Computed values

Ni2Co, (0001)-oriented film, parent-cubic {111} orientation, thickness of about 12 Å, with replacement of the outermost nickel by platinum by BLYP -> calculated band gap 0.00 eV
SiAsS, Vac_Si⁰ in a sheet, 36 atoms per supercell, pure elements as reference by PBEsol -> formation energy 3.54 eV
monoclinic Hg7Se3Te4 (space group Cm), Vac_Hg⁰ (site 1 of 7), 42 atoms per supercell, pure elements as reference by HSE06 (remark: doubtful: it includes the strain energy of another functional's geometry) -> formation energy 2.30 eV
monoclinic SnPb2S2Se (space group Pm), Vac_Pb⁰ (site 3 of 4), simulation box of 24 atoms by HLE17 -> calculated widest gap near the Fermi level 0.560 eV, calculated gap between filled and empty levels 0.000 eV
monoclinic Ag5Au7 (space group C2/m) by r2SCAN+D3(BJ)+SOC (remark: doubtful: it includes the strain energy of another functional's geometry) -> formation energy -0.06 eV per atom
orthorhombic BiInCuCo (space group Pmc21), (110) slab, 6.4 Å thick by PBEsol+SOC -> magnetic moment 0.26 μB per atom
tetragonal AgZrHf (space group P4/nmm), Pb_Ag, 1 in every 8 substituted by BEEF-vdW -> density of states within about 0.4 eV of the Fermi level 0.908 states/eV per atom
monoclinic K3BAs2 (space group C2/c) by HSE06 -> calculated band gap 1.97 eV
monoclinic AlGa2ScO6 (space group C2/c), (001) slab, 10.3 Å thick by BEEF-vdW (remark: doubtful: it includes the strain energy of another functional's geometry) -> surface energy 1.34 J/m²
cubic MoVNb2 (space group F-43m), Va_V⁰, simulation box of 32 atoms by r²SCAN -> density of states within about 0.4 eV of the Fermi level 1.074 states/eV per atom
tetragonal Co5CrAs (space group P4/mmm) by MS-PBEl (remark: doubtful) -> density of states within about 0.4 eV of the Fermi level 0.776 states/eV per atom, spin polarisation near the Fermi level -62.42 %, largest spin moment on one atom 2.032 μB
Mg2Ga5 (space group I4/mmm), Cu substituting for Mg, 1 in 12 by r²SCAN -> lattice constant a 8.533 Å, lattice constant c 7.056 Å, mean distance from the doped site to its 10 nearest neighbours 2.805 Å, change in volume per atom -1.005 %
YbMgSi (space group Pnma) by HSE03 -> density of states within about 0.4 eV of the Fermi level 0.162 states/eV per atom
hexagonal Zn4Rh2GeSi (space group P-6m2), Vac_Rh⁰ (next to 3 Ge and 8 Zn), simulation box of 32 atoms by r²SCAN -> mean outward shift of the defect site's first shell of neighbours -0.066 Å, largest shift of a host atom 0.238 Å
triclinic Sn3Ge2Si2 (space group P1) by PBEsol -> calculated gap between filled and empty levels 0.000 eV
trigonal PbCs2Cl6 (space group P-3m1) by N12 -> electron effective mass 0.87 electron masses
LaAu4AgGa2 (space group R-3m), Pd substituting for Ag, 1 in 4 by TM -> density of states within about 0.4 eV of the Fermi level 0.387 states/eV per atom
monoclinic Pd4Pt6Si5 (space group C2), Ni_Pt (site 5 of 6), 1 in every 12 substituted by r²SCAN -> substitution energy 0.70 eV
Sc4Pt3Ga (space group R-3m), (11-20) surface, 9.3 Å film by r²SCAN -> calculated band gap 0.00 eV
orthorhombic Ga4InTe7 (space group Pmn21), Ga_Te⁰ (site 4 of 4), 24 atoms per supercell, pure elements as reference by LDA (remark: doubtful: it includes the strain energy of another functional's geometry) -> formation energy 0.90 eV
orthorhombic ZnHgCdS3 (space group Pmm2), Zn_S⁰ (next to 1 Cd, 2 Hg and 1 Zn), simulation box of 24 atoms by r²SCAN (remark: doubtful: the k-points may have missed a band edge, or a crossing of bands) -> calculated gap between filled and empty levels 0.299 eV
monoclinic Cd7MgSe6Te2 (space group C2) by evGW0@r2SCAN -> calculated widest gap near the Fermi level 1.535 eV, calculated gap between filled and empty levels 1.535 eV
tetragonal AlLa5Se8 (space group I-4), P_Se (site 1 of 2), 1 in every 16 substituted by N12 (remark: doubtful) -> substitution energy 0.87 eV
monoclinic Hg2Ge2P3As (space group C2), S_P (site 2 of 2), 1 in every 12 substituted by PBEsol (remark: doubtful) -> substitution energy -0.03 eV
rhombohedral Zn2SeTe (space group R3m) by DD-RSH-CAM -> calculated widest gap near the Fermi level 1.877 eV, calculated gap between filled and empty levels 1.877 eV; vs lab value: ZnSe0.5Te0.5 (alloy, F-43m): band gap 2.3 eV
TiPtAu (space group I4mm), neutral Ti-on-Au antisite, 27-atom cell by LAK -> density of states within about 0.4 eV of the Fermi level 0.617 states/eV per atom
monoclinic Al6GaAs6Sb (space group Cm) by rev-vdW-DF2 -> calculated widest gap near the Fermi level 1.036 eV, calculated gap between filled and empty levels 1.036 eV
Ba3Fe2AlO9 (space group P-3m1), Ca substituting for Ba (site 2 of 2), 1 in 9 by PBEsol -> density of states within about 0.4 eV of the Fermi level 0.273 states/eV per atom, spin polarisation near the Fermi level 3.48 %, net spin moment of the cell 20.45 μB, largest spin moment on one atom 2.738 μB
HfZrSSe3 (space group P-3m1), neutral S interstitial, 48-atom cell, from the pure elements by PET-MAD-S 1.6+D3(BJ) (machine-learned potential) -> formation energy 0.95 eV
orthorhombic In4CuAg (space group Cccm), Cu_i⁰, simulation box of 36 atoms by r²SCAN -> density of states within about 0.4 eV of the Fermi level 0.328 states/eV per atom
monoclinic Zn3Pt4Pd4 (space group Cm) by PET-OMAD-S (machine-learned potential) -> transverse speed of sound in a polycrystal 1.889 km/s, elastic Debye temperature 261.0 K
FeCo2Ni (space group P3m1) by SOGGA (remark: doubtful: it includes the strain energy of another functional's geometry) -> formation energy 0.05 eV per atom